Computed values

DFT-r2SCAN run on NiSbAs (Cc) finished: heat of formation = -0.09 eV per atom
DFT-r2SCAN run on W3SiN6 (Cm) finished: volume = 10.5 Å3/atom
r2SCAN+rVV10 run on ZrO2(NO2) (Pmmn) finished: maximum local magnetic moment = 0.17 μ_B, magnetization = 0.00 T, min(E_non-FM) − E_FM = -2 meV per magnetic atom
DFT-HSE06 run on HfZrO4 (HZO) (P-4m2) finished: volume = 11.1 Å3/atom
DFT-r2SCAN run on Al2C (Pa-3) finished: D_calc = 3.07 g cm⁻³, decomposition energy (negative if stable) = 662 meV atom⁻¹, cohesive energy E_c = 4.44 eV per atom, N(E_F) = 0.24 per eV per atom
r2SCAN+U run on Mg10NbV5O16 (Cm) finished: G = 120 GPa, modulus of elasticity = 292 GPa
DFT-HSE06 run on PdHf2O6 (Pnma) finished: magnetization M = 0.00 μB/atom
DFT-r2SCAN run on MgAl2O4 (magnesium aluminate) (I-4), (101) surface plane (remark: may be polar) finished: surface energy = 1.68 J/m^2 [observed: MgAl2O4 (spinel, Fd-3m): mean surface energy = 1.8 J/m² (surface enthalpy, derived indirectly, oxide melt solution calorimetry)]
r2SCAN+rVV10 run on Cs2FeVS4 (F222) finished: heat of formation = -0.95 eV per atom
r2SCAN+rVV10 run on AgHg2GaTe4 (I-42m), (101) surface (remark: perhaps lowered by a distortion) finished: surface energy = 0.34 J/m^2
r2SCAN+rVV10 run on RbMo3Se3 (P6_3/m) finished: bulk modulus B_0 = 39 GPa
r2SCAN+U run on La2VO5 (I41/amd) finished: heat of formation = -3.17 eV per atom
r2SCAN+U+rVV10 run on AgMnSbO4F2 (P-1) (remark: the magnetic order is undecided) finished: magnetization M = 0.08 μB/atom
DFT-r2SCAN run on AlSi3 (Imma) finished: D_calc = 2.41 g cm⁻³, decomposition energy (negative if stable) = 26 meV atom⁻¹, cohesive energy E_c = 4.37 eV per atom, N(E_F) = 0.10 per eV per atom
DFT-r2SCAN run on V7Tc7Ni3Al4B14(115) surface (Amm2), spin-restricted finished: surface energy = 2.41 J/m^2
DFT-r2SCAN run on Fe2Ga3Al5 (P21) finished: volume = 15.0 Å3/atom
the RPA on formation and cohesion (on r2SCAN's orbitals) run on CaI2 (Pbcn) finished: formation energy from exact exchange plus RPA correlation (EXX+RPA) = -1.83 eV per atom, RPA cohesive energy = 3.14 eV per atom [observed: CaI2 (P-3m1): formation enthalpy = -535 kJ/mol (298 K), cohesive energy = 3.18 eV per atom (heats of formation)]
DFT-r2SCAN run on Cr3Zn3C (Fd-3m) finished: maximum local magnetic moment = 2.31 μ_B, magnetization = 0.00 T, magnitude of the spin polarisation P at the Fermi energy = 0.00 %, min(E_non-FM) − E_FM = -120 meV per magnetic atom
DFT-r2SCAN run on YOsAl (Imma) finished: G = 54 GPa, modulus of elasticity = 144 GPa
DFT-r2SCAN run on Pt4Ge (Cmcm) finished: D_calc = 18.09 g cm⁻³, decomposition energy (negative if stable) = 162 meV atom⁻¹, cohesive energy E_c = 5.41 eV per atom, N(E_F) = 0.54 per eV per atom
DFT-r2SCAN run on YCr2ZrO6 (P2_1) finished: magnetization M = 0.00 μB/atom
DFT-r2SCAN run on ZnAl2B2ON4 (P2_1) finished: decomposition energy (negative if stable) = 41 meV atom⁻¹, cohesive energy E_c = 5.82 eV per atom
PBEsol+DMFT at 600 K run on V2SiO4 (Fd-3m), double counting: following, bands: pbesol, kelvin: 600 finished: DMFT fractional weight of one magnetic ion species in the states at the poorer gap edge = 93 %
r2SCAN+U run on Co2VO5 (Pnnm) finished: theoretical E_g^dir = 0.57 eV